Computed values

Calculations on a selenium substitutional on oxygen (Se$_{\mathrm{O}}$) in alpha-quartz silicon(IV) oxide (charge +1, spin 1/2, about C1 symmetry, nucleus: O with 2 Si at 1.58 to 1.62 Å, 3.12 Å from the atom with the most spin) with HSE yield a principal ¹⁷O hyperfine value (smallest in size) of 1.93 MHz, a principal ¹⁷O hyperfine value (middle in size) of 2.07 MHz, a principal ¹⁷O hyperfine value (largest in size) of -9.97 MHz and a core-polarization part of the isotropic ¹⁷O hyperfine coupling of 3.13 MHz. Calculations on wz-Al$_{0.67}$Sc$_{0.33}$N with a cation-site B concentration of 8.33% ((0001) growth plane, 0% biaxial strain, one quasi-random Al$_{28}$Sc$_{16}$B$_{4}$N$_{48}$ simulation cell, free of domain walls) with DFT-LDA (remark: not checked against measurements) yield an elastic constant C11 of 300 GPa, an elastic constant C12 of 159 GPa, an elastic constant C13 of 131 GPa, an elastic constant C33 of 177 GPa and an elastic constant C44 of 98 GPa. With detailed balance with unit sticking on RPBE//rev-vdW-DF2, we obtain for CH$_{3}$CN adsorbed on the Co(0001) surface (remark: the same calculation in rev-vdW-DF2 missed its lab check on binding energies) a log10 of the desorption rate constant in s⁻¹ (200 °C) of 9.9, a log10 of the desorption rate constant in s⁻¹ (300 °C) of 11.1 and a log10 of the desorption rate constant in s⁻¹ (400 °C) of 11.9. With HSE06 (partly with r2SCAN force constants) + T-matrix and Boltzmann transport, we obtain for an antimony substitutional on gallium (Sb$_{\mathrm{Ga}}$) in hexagonal gallium mononitride (neutral charge state, defect density 1×10²⁰ cm⁻³) (remark: the same calculation in r2SCAN missed its lab check) a mean phonon-defect scattering rate from the mass change alone (1 THz) of 0.026 ns⁻¹, a mean phonon-defect scattering rate from the mass change alone (1.5 THz) of 0.15 ns⁻¹, a mean phonon-defect scattering rate from the mass change alone (2 THz) of 0.55 ns⁻¹, a mean phonon-defect scattering rate from the mass change alone (3 THz) of 5.2 ns⁻¹, a mean phonon-defect scattering rate from the mass change alone (4 THz) of 43 ns⁻¹ and a mean phonon-defect scattering rate from the mass change alone (6 THz) of 23 ns⁻¹. With CCSD(T)//PBE0-D3(BJ), we obtain for the gas-phase reaction TaF4(NEtMe) → TaHF4 + MeN=CHMe (remark: not checked against measurements; the saddle lies below the separated products) an activation enthalpy at 298 K (one step) of 168.0 kJ/mol. Calculations on gaseous Hf(MeCp)2 (name: bis(methylcyclopentadienyl)hafnium) with ωB97M-V//ωB97X-D3(BJ) (remark: a ground state's spin is unsure; more diffuse functions might bind the anion more) yield a change in the anion's energy on relaxing from the neutral's geometry of -0.01 eV. With r2SCAN+rVV10, we obtain for wurtzite Al0.75Sc0.25N with Be on 12.5% of the cation sites and compensating vacancies on 4.17% of the N sites (stress-free, one quasi-random Al30Sc12Be6N46 cell, single domain) (remark: functionals disagree widely) a clamped-ion piezoelectric constant e33 of -0.43 C/m² and an internal-strain part of the piezoelectric constant e33 of 2.26 C/m². With optB88-vdW//rev-vdW-DF2, we obtain for HN(CH$_{3}$)$_{2}$ adsorbed on the Ru(0001) surface (remark: the same calculation in rev-vdW-DF2 missed its lab check) an adsorption energy (negative if bound) of -1.44 eV and a formation energy (against CH4(g), NH3(g) and H2(g)) of 0.44 eV. Calculations on the gas-phase dissociation GeMe2 → GeMe + CH3 with PBE0-D3(BJ)//ωB97X-D3(BJ) (remark: not checked against measurements; a structure keeps a stray imaginary mode) yield a bond dissociation energy at 0 K of 2.67 eV. Calculations on an F atom (bonded to Ti of the surface; one of 3 alike) of reacted ClF3 (split into Cl (on Ti) and 3 × F (on Ti)) on clean TiN(100) (surface coverage 0.86 nm⁻²) with RPBE ΔSCF on r2SCAN+rVV10 geometries (remark: not checked against measurements; other products may be lower) yield a core-level F 1s binding-energy shift (relative to F bonded to Cl in gaseous ClF3, the mean over its unlike such atoms, after adding the adsorbate-free surface's work function) of -6.50 eV. Calculations on the reaction HfCl4 → HfCl4* (between the inhibitors) at a full inhibitor layer of aniline (bound by aniline + OH* → C6H6N* + H2O; 3.6 per nm²) on w-CoO(0001) with a bridging OH density of 5.7 × 10¹⁴ cm⁻² (Co native oxide model) (supercell area of 1.40 nm²) with HSE06-D3(BJ)//r2SCAN+rVV10 (remark: not checked against measurements; a lower path may exist; the top may be a constrained point on the way into the layer) yield a transition-state energy (relative to the separated reactants) of -0.82 eV and an activation barrier (from the adsorbed state) of 1.85 eV. Calculations on an O atom (bonded to 1 In and 2 Ga; to 1 In and 3 Ga without the defect; 2.79 Å from the defect) at an O vacancy (charge 0; the missing O was bonded to 2 In and 2 Ga; nearest metals Ga at 1.8 Å, In at 1.8 Å, Ga at 2.2 Å, In at 2.8 Å and Ga at 3.5 Å) in amorphous In-Ga-O with In:Ga = 1:2 with r²SCAN (remark: not checked against measurements; a learned potential made the glass; includes a lasting rearrangement of the glass; with the core hole its sign may differ) yield an initial-state O 1s binding-energy shift (relative to its element's mean in the defect-free film) of 0.55 eV and an initial-state O 1s binding-energy shift (relative to the same atom without the defect) of 0.37 eV. With rev-vdW-DF2, we obtain for cyclo[CH$_{2}$CH$_{2}$CH$_{2}$CHCH]* ⟶ cyclo[CH$_{2}$CH$_{2}$CHCHCH]* + H* on CoSi$_{2}$(111) with Si termination (remark: not checked against measurements) a reaction energy (each species adsorbed separately) of 0.04 eV. Calculations on the aqueous wet-etch step in which two HF together break the Si-O bond of the SiO$_{2}$ model Si(OSiH$_{3}$)(OH)$_{2}$-OSiH$_{3}$ (microsolvated by 3 additional H2O, c(preassociated etchant) = 1 mol/L, competing associative path, not the lowest path found) with PBE0-D3(BJ)/SMD//B3LYP-D4 (remark: this method missed its lab check) yield a Gibbs energy barrier at 25 °C (largest rise from the reactants or any minimum reached first) of 69.5 kJ/mol. With RPBE, we obtain for the Σ3 [1$\bar{1}$0](111) symmetric tilt grain boundary in NiAl of CsCl type, doped with H on an interstitial site (one solute per 0.57 nm² of boundary area) (remark: not checked against measurements) a segregation energy from an interstitial site in bulk NiAl (negative if bound) (most stable site) of -0.60 eV. Calculations on an interstitial copper atom (Cu$_{\mathrm{i}}$) in greenockite (cadmium(II) sulfide) (at the chemical-potential limit giving the lowest formation energy, Δμ(Cu) = 0 eV (elemental reference)) with r2SCAN+rVV10 with HSE06 band edges (remark: a lower state may be missing; the defect may not keep this charge in a larger cell; not checked against measurements) yield a formation energy with Fermi level at valence band top (charge +2) of 0.00 eV. With HSE06 on r2SCAN+rVV10 geometries, we obtain for non-polar orthorhombic (Pbcn) HfO2 with Ti on 6.25% of the cation sites (clamped to the polar phase's (111) plane at +3% biaxial strain, in its own lowest orientation, one quasi-random Hf30Ti2O64 cell) (remark: not checked against measurements) a highest filled level relative to the polar Pca21 film's (aligned at the anions) of -0.26 eV and a lowest empty level relative to the polar Pca21 film's (aligned at the anions) of 0.24 eV. Calculations on the gas-phase reaction Al(acac)(CH3)2 → Al(acac)(CH3) + CH3 (acac: acetylacetonate) with r2SCAN-D4//PBE0-D3(BJ) (remark: not checked against measurements) yield a reaction enthalpy at 298 K of 307.9 kJ/mol. Calculations on an In atom (bonded to 5 O; 3.96 Å from the defect) at interstitial H (charge -1; as a hydroxyl; nearest metals In at 2.4 Å, Ga at 2.5 Å, In at 2.5 Å, In at 2.7 Å and Ga at 3.0 Å) in amorphous In-Ga-O with In:Ga = 1:1 with HSE06 on r2SCAN geometries (remark: such values missed their lab check, which had only other elements; a learned potential made the glass; metals trap two of the electrons, and in HSE06 such forms are almost never as stable as charge +1; includes a lasting rearrangement of the glass) yield a quadrupole coupling C_Q of ¹¹⁵In of -373 MHz. With harmonic transition-state theory on r2SCAN+rVV10//rev-vdW-DF2, we obtain for the reaction CH2CH2CH2C* → CHCH2CH2C* + H* on Ir(211) (remark: the same calculation in rev-vdW-DF2 missed its lab check on barriers) a log10 of the forward rate constant in s⁻¹ (200 °C) of 11.4, a log10 of the forward rate constant in s⁻¹ (300 °C) of 11.7, a log10 of the forward rate constant in s⁻¹ (400 °C) of 11.9 and a log10 of the backward rate constant in s⁻¹ (300 °C, per site at unit coverages) of 6.8. With ωB97M-V/SMD//B3LYP-D4 with 12 explicit outer waters plus a DLPNO-CCSD(T) correction found without them, we obtain for the formation of [Co(NH$_{3}$)$_{6}$]³⁺ from [Co(NH$_{3}$)$_{5}$(H$_{2}$O)]³⁺ and NH$_{3}$ in water with loss of H$_{2}$O (remark: the same calculation in ωB97M-V/SMD missed its lab check; the method's mean absolute error on like measurements is 2.3 log units) a log10 of the binding constant at 25 °C of 6.4. Calculations on the reaction Al (adatom) + Si (top layer) → Al (top layer) + Si (adatom) (an adatom's exchange into the top layer) on clean Si(001)-(2×1) under −1.5% biaxial strain (surface supercell of 2.29 nm²) with rev-vdW-DF2//r2SCAN+rVV10 (remark: not checked against measurements; a lower path may exist) yield an activation barrier of 1.49 eV and a reverse barrier (from an intermediate) of 1.05 eV. With RPBE ΔSCF on r2SCAN+rVV10 geometries, we obtain for a Br atom (bonded to Al of the surface) of reacted HBr (split into Br (on Al) and H (on Al)) on adsorbate-free Al (111) facet (surface coverage 0.91 nm⁻²) (remark: its lab check passed, but had no case like this; other products may be lower) a core-level Br 3d5/2 binding energy (from the Fermi level, calibrated to one measured line) of 68.47 eV. With r2SCAN+rVV10, we obtain for the reaction SiH3(g) + H* → SiH4(g) (abstraction by a radical) at a surface C atom on (000$\bar{1}$)-oriented 4H-SiC with its surface capped by H atoms (simulation cell of area 0.98 nm²) (remark: not checked against measurements) an adsorption energy before reaction (negative if bound) of -0.17 eV, a reaction energy (from the separated reactants to the separated products) of 0.39 eV, a reaction energy (from the separated reactants to the adsorbed products, before desorption) of 0.25 eV and a desorption energy of the gaseous product of 0.15 eV.